Tl2SrBe2F8 (space group C2) / r2SCAN+rVV10 / electron density of states mass 3.6 m_e / effective density of conduction states at 300 K 1.7e+20 per cm³ / distance to the next conduction band 0.95 eV / hole mass 4.3 m_e / hole density of states mass 11 m_e / effective density of valence states at 300 K 8.6e+20 per cm³
orthorhombic ScSbTe (space group #62) / r2SCAN+rVV10 / volume 25.2 Å³ per atom
monoclinic Mg₃(TeO₃)₂Cl₂ (space group #12) / r2SCAN + SOC / valence spin splitting 0.00 meV / valence spin splitting coefficient α 0.00 eV Å / conduction spin splitting 0.00 meV / conduction spin splitting coefficient α 0.00 eV Å
tetragonal YRuIrGa₂ (space group #119) / r2SCAN meta-GGA / mean Bader basin volume (Y) 15.5 Å³ / mean Bader basin volume (Ru) 20.3 Å³ / mean Bader basin volume (Ir) 23.2 Å³ / mean Bader basin volume (Ga) 15.1 Å³